With dielectric-dependent PBE0, we obtain for amorphous Y0.7Ba0.3O1.35 on GaN (remark: a learned potential made the glass) a computed insulator gap of 5.155 eV.
With r2SCAN, we obtain for a NiSi/Si(100) Schottky contact, with Sr segregated at the interface an interface energy of 1.13 J/m².
With r²SCAN+rVV10 with HSE06 band edges, we obtain for SrNb2O6(011) contacted by Sb2Te(0001) (remark: this method failed a lab check: a barrier's change between two metals on one substrate) an electron barrier of 1.52 eV and a hole barrier of 2.99 eV.
With HSE06 with r²SCAN's spin-orbit shift, we obtain for an InSe/phosphorene heterobilayer a computed lower sheet's gap of 1.554 eV and a computed upper sheet's gap of 2.388 eV.
With r²SCAN+rVV10, we obtain for I4/m Ti5Te4(100) on Pbcn MgTe2O5(001) (remark: this method failed a lab check: work of separation) a work of separation of 0.37 J/m².
Calculations on AlPO4(0001)/HfS2(0001) with r²SCAN+rVV10 yield a work of separation of 0.34 J/m², a shortest distance across of 2.56 Å and an interface dipole of 1.08 eV.
Calculations on CaZrO3(100) contacted by Mo(110) with r²SCAN+rVV10 with HSE06 band edges (remark: this method failed a lab check: a barrier's change between two metals on one substrate) yield an electron barrier of 1.10 eV and a hole barrier of 4.53 eV.
With r²SCAN+rVV10, we obtain for the MgGeAs2(110)/AlInP2(100) [zincblende (110)] interface (remark: not checked against measurements) a valence offset (film less substrate) of 0.27 eV and a conduction offset (film less substrate) of -0.32 eV.
Calculations on P63/mmc Ti2AlC(0001) on Ia-3 AgSbF6(110) with r²SCAN+rVV10 with HSE06 band edges (remark: this method failed a lab check: a barrier's change between two metals on one substrate) yield an electron barrier of 0.08 eV and a hole barrier of 3.25 eV.
Calculations on a-ZrO2 covered by crystalline WAlN2 with r2SCAN (remark: a learned potential made the glass; this method failed its lab check) yield an effective work function of 3.889 eV.
With r²SCAN+rVV10 with HSE06 band edges, we obtain for Al(001) on Sr-ended SrHfO3(101) (orthorhombic perovskite structure) an electron barrier of 1.06 eV.
Calculations on Ta3Y on amorphous HfO2 with r2SCAN (remark: a learned potential made the glass; this method failed a lab check: effective work function on HfO₂) yield an effective work function of 3.369 eV.
With r²SCAN+rVV10, we obtain for Pd4Se(100)/CdTe(110) a shortest distance across of 2.58 Å and an interface dipole of 0.42 eV.
With r²SCAN+rVV10 with HSE06 band edges, we obtain for the SrCaSn(100)/ZnWO4(010) interface a valence offset (film less substrate) of 4.20 eV and a conduction offset (film less substrate) of 0.47 eV.
With HSE06 + spin-orbit coupling, we obtain for the InxGa1−xAs (x = 0.6875)/AlAs1−xSbx (x = 0.1875) heterojunction on a (001) InP substrate an electron barrier from the first layer into the second of 0.761 eV, a hole barrier from the first layer into the second of 0.253 eV, a computed first layer's gap of 0.477 eV and a computed second layer's gap of 1.491 eV.
Calculations on the Rb2Te(111)/Xe(100) interface with r²SCAN+rVV10 with HSE06 band edges yield a valence offset (film less substrate) of 4.37 eV and a conduction offset (film less substrate) of -0.08 eV.
Calculations on a-SiO2 covered by PbPt with r2SCAN (remark: a learned potential made the glass) yield an effective work function of 3.836 eV, a work function of the parted electrode of 3.814 eV and a unrelaxed work of separation of 0.079 J/m².
With dielectric-dependent PBE0, we obtain for a-Nb0.7Si0.3O2.35 on a Ge7Sn substrate (remark: a learned potential made the glass; this method failed its lab check) a computed insulator gap of 5.714 eV.
Calculations on the ZnxCd1−xSe (x = 0.875)/Hg0.0625Mg0.9375S0.8125Se0.1875 heterojunction on a (001) GaAs substrate with HSE06 + spin-orbit coupling yield an electron barrier from the first layer into the second of 0.296 eV, a hole barrier from the first layer into the second of 1.115 eV, a computed first layer's gap of 2.139 eV and a computed second layer's gap of 3.550 eV.
Calculations on Ta2Ni on AlN(000-1) with r²SCAN with HSE06 band edges (remark: this method failed its lab check) yield an electron barrier of 2.37 eV and a hole barrier of 3.24 eV.
With r²SCAN with HSE06 band edges, we obtain for NbIr on AlGaN2(10-10) (remark: this method failed its lab check) an electron barrier of 1.78 eV and a hole barrier of 2.40 eV.
With r2SCAN, we obtain for a-HfO2 covered by Al3W (remark: a learned potential made the glass) a work function of the parted electrode of 4.215 eV and a unrelaxed work of separation of 2.052 J/m².
With r²SCAN+rVV10 with HSE06 band edges, we obtain for the baddeleyite-structured ZrO2(−111)–TiAl(101) interface an electron barrier of 1.20 eV.
With r2SCAN, we obtain for a ScCo/O-terminated diamond(100) Schottky contact an interface energy of -5.64 J/m².